DFT results

With PBEsol, we obtain for zinc at the indium position (site 1 of 3) in triclinic InGaSb<sub>2</sub> (space group No. 1) (on 1 of 6 sublattice sites) a substitution energy of 0.3 eV.
Calculations on arsenic at the silicon position in CsCl-type ruthenium monosilicide (space group No. 221) (on 1 of 16 sublattice sites) with PBEsol yield a substitution energy of 1.6 eV.
Calculations on Bi substituting for As in NbSiAs (space group P4/nmm) (1 in 8) with r2SCAN yield a substitution energy of 1.8 eV.
Calculations on Cl substituting for B in Co2B (space group I4/mcm) (1 in 8) with PET-OMat-S (machine-learned potential) yield a substitution energy of 4.5 eV.